Computed values

| Compound | Symmetry | Case | Theory | Remark | Surface energy [J/m2] | experimental value |
|---|---|---|---|---|---|---|
| beta-N₄Si₃(0001) | - | film thickness 7.3 Å | PBE+D3(BJ) | doubtful: it includes the strain energy of another functional's geometry | 3.09 | N4Si3 (phase not stated): mean surface energy 1.8 J/m² (powder, clean, not oxidised) |
| CdCu₂(1 1 0) | I4/mmm, #139 | film thickness 4.4 Å | PET-MAD-S 1.6 (machine-learned potential) | - | 1.14 | - |
| InGa2N3 | Cmc21 | (100) surface, 5.0 Å film | GGA-PBEsol | - | 1.80 | - |
| delafossite CuInO₂(101̄0) | R3̄m, #166 | film thickness 3.8 Å | SCAN | doubtful: it includes the strain energy of another functional's geometry | 1.48 | - |
| AlGaTi₂(1 1 0) | Pmmm, #47 | film thickness 9.2 Å | r²SCAN | doubtful: it includes the strain energy of another functional's geometry | 1.79 | - |
| C₅Hf₄Ti(1 0 0) | C2/m, #12 | film thickness 18.6 Å | GGA-PBEsol | - | 4.29 | - |
| Al₂Ga₃P₅(0 1 0) | Cm, #8 | film thickness 7.7 Å | PBE+D4 | doubtful: it includes the strain energy of another functional's geometry | 1.12 | - |
| Ge₃LaRh(1 0 0) | I4mm, #107 | film thickness 4.5 Å | r²SCAN | doubtful: it includes the strain energy of another functional's geometry | 1.09 | - |
| Co₂MnTi(1 1 0) | Fm3̄m, #225 | film thickness 8.0 Å | RPBE | doubtful: it includes the strain energy of another functional's geometry | 1.90 | - |
| D03 Fe₃Ga(1 1 0) | Fm3̄m, #225 | film thickness 4.0 Å | GGA-PBEsol | - | 2.17 | - |
| rutile O₂Ti(0 0 1) | - | film thickness 4.4 Å | PET-MAD-S 1.6 (machine-learned potential) | - | 2.26 | O2Ti (rutile, P42/mnm): mean surface energy 2.2 J/m² (calorimetry) |
| BrIK₂(1 1 0) | P4/mmm, #123 | film thickness 5.9 Å | PBE+rVV10L | doubtful: it includes the strain energy of another functional's geometry | 0.19 | - |
| O₄TiZr(0 0 1) | P2₁2₁2, #18 | film thickness 11.4 Å | PBE+U | doubtful: it includes the strain energy of another functional's geometry | 2.18 | - |
| Si6C3SnGe2 | Cm | (010) surface, 5.4 Å film | GGA-PBE | - | 1.29 | - |
| Mo3InSe3 | P63/m | (0001) surface, 8.9 Å film | CHGNet 0.3.0 (machine-learned potential) | - | 0.53 | - |
| TiTaCo2Si2 | Pmn21 | (100) surface, 7.3 Å film | GGA-PBE | doubtful: it includes the strain energy of another functional's geometry | 2.82 | - |